Simulation summary

InGaPAs (space group P-4m2) (SL with (m, n) = (2, 2)) was studied in PET-OMAD-S (machine-learned potential), where its shear modulus (Hill average) equals 32.63 GPa, its Young's modulus (Hill average) equals 83.68 GPa, its elastic constant C11 equals 116.0 GPa, its elastic constant C12 equals 27.26 GPa, its elastic constant C13 equals 49.01 GPa and its elastic constant C33 equals 94.42 GPa.

Within GGA-PBE, platinum diarsenide (PtAs2) (space group C2/c) is found to have a shear modulus (Hill average) of 47.85 GPa, a Young's modulus (Hill average) of 121.5 GPa, a highest zone-centre vibration of the computed cell of 279.7 cm⁻¹, a Poisson's ratio (Hill average) of 0.269, a longitudinal speed of sound in a polycrystal of 4.061 km/s and a transverse speed of sound in a polycrystal of 2.282 km/s.

Within PET-OMat-S+D3(BJ) (machine-learned potential), WMoSe2S2 (space group P-6m2) (4 + 4 superlattice) is found to have a shear modulus (Hill average) of 36.37 GPa, a Young's modulus (Hill average) of 90.22 GPa, an elastic constant C11 of 200.8 GPa, an elastic constant C12 of 47.25 GPa, an elastic constant C13 of 15.00 GPa and an elastic constant C33 of 60.79 GPa.

Ga2SbAs (space group P-4m2) (2 + 2 superlattice) was studied in GGA-PBEsol (remark: doubtful), where its shear modulus (Hill average) equals 27.82 GPa, its Young's modulus (Hill average) equals 71.26 GPa, its Poisson's ratio (Hill average) equals 0.281, its Vickers hardness (empirical estimate) equals 4.200 GPa, its longitudinal speed of sound in a polycrystal equals 4.089 km/s and its transverse speed of sound in a polycrystal equals 2.257 km/s.

Within MACE-MPA-0 (machine-learned potential), HfTiMo2CN3 (space group P3m1) (SL with (m, n) = (1, 1)) is found to have a shear modulus (Hill average) of 107.2 GPa, a Young's modulus (Hill average) of 287.6 GPa, an elastic constant C11 of 460.4 GPa, an elastic constant C12 of 192.0 GPa, an elastic constant C13 of 201.7 GPa and an elastic constant C33 of 645.0 GPa.

Co3Ni3N2 (space group P312) (SL with (m, n) = (2, 2)) was studied in MACE-MPA-0 (machine-learned potential), where its shear modulus (Hill average) equals 66.00 GPa, its Young's modulus (Hill average) equals 177.5 GPa, its Poisson's ratio (Hill average) equals 0.344, its longitudinal speed of sound in a polycrystal equals 5.788 km/s, its transverse speed of sound in a polycrystal equals 2.819 km/s and its elastic Debye temperature equals 444.9 K.

Within PET-MAD-S 1.6 (machine-learned potential), Li4BaNaSi2 (space group Pmm2) (1 + 1 superlattice) is found to have a shear modulus (Hill average) of 18.48 GPa, a Young's modulus (Hill average) of 45.14 GPa, a highest zone-centre vibration of the computed cell of 407.7 cm⁻¹, a Poisson's ratio (Hill average) of 0.221, a longitudinal speed of sound in a polycrystal of 4.781 km/s and a transverse speed of sound in a polycrystal of 2.860 km/s.

Co2Ni2Si3Ge (space group P1) (2 + 2 superlattice) was studied in SevenNet-l3i5 (machine-learned potential) (remark: doubtful: it relaxed to a cell whose proportions differ from the given one's by over 8%), where its shear modulus (Hill average) equals 45.64 GPa and its Young's modulus (Hill average) equals 125.2 GPa.

Fe2Co4MnNi (space group P4/mmm) (SL with (m, n) = (1, 1)) was studied in MACE-MPA-0 (machine-learned potential), where its shear modulus (Hill average) equals 67.74 GPa, its Young's modulus (Hill average) equals 175.4 GPa, its elastic constant C11 equals 185.9 GPa, its elastic constant C12 equals 109.4 GPa, its elastic constant C13 equals 128.4 GPa and its elastic constant C33 equals 181.3 GPa.

Within MACE-MPA-0 (machine-learned potential), Y2TaNbO8 (space group P-1) (SL with (m, n) = (2, 2)) is found to have a shear modulus (Hill average) of 61.17 GPa, a Young's modulus (Hill average) of 159.8 GPa, a Poisson's ratio (Hill average) of 0.306, a longitudinal speed of sound in a polycrystal of 5.896 km/s, a transverse speed of sound in a polycrystal of 3.114 km/s and an elastic Debye temperature of 444.1 K.

SnPbGeSi (space group P-4m2) (SL with (m, n) = (2, 2)) was studied in SevenNet-0 (machine-learned potential), where its shear modulus (Hill average) equals 13.44 GPa, its Young's modulus (Hill average) equals 37.05 GPa, its elastic constant C11 equals 68.02 GPa, its elastic constant C12 equals 39.08 GPa, its elastic constant C13 equals 43.37 GPa and its elastic constant C33 equals 68.29 GPa.

Within EAM (force field), CoNiAg2Cu4 (space group P4/mmm) (SL with (m, n) = (1, 1)) (remark: not the ground state) is found to have a shear modulus (Hill average) of 24.10 GPa and a Young's modulus (Hill average) of 67.67 GPa.

Sc2In2AlGaN6 (space group Cm) (SL with (m, n) = (1, 1)) was studied in PET-OMat-S (machine-learned potential), where its shear modulus (Hill average) equals 62.75 GPa, its Young's modulus (Hill average) equals 164.1 GPa and its highest zone-centre vibration of the computed cell equals 658.4 cm⁻¹.

Within PET-MAD-S 1.6+D3(BJ) (machine-learned potential), AlAsS2Se2 (space group P-4) is found to have a shear modulus (Hill average) of 7.30 GPa, a Young's modulus (Hill average) of 19.38 GPa, an elastic constant C11 of 63.95 GPa, an elastic constant C12 of 1.10 GPa, an elastic constant C13 of 11.31 GPa and an elastic constant C33 of 17.39 GPa.

TaNbC (space group P3m1) was studied in SevenNet-0 (machine-learned potential), where its shear modulus (Hill average) equals 66.11 GPa, its Young's modulus (Hill average) equals 181.1 GPa, its elastic constant C11 equals 338.8 GPa, its elastic constant C12 equals 163.4 GPa, its elastic constant C13 equals 180.6 GPa and its elastic constant C33 equals 368.0 GPa.

Within MACE-MPA-0 (machine-learned potential), Fe2CoNiB4 (space group Pm) (SL with (m, n) = (1, 1)) is found to have a shear modulus (Hill average) of 123.4 GPa, a Young's modulus (Hill average) of 317.8 GPa and a highest zone-centre vibration of the computed cell of 677.5 cm⁻¹.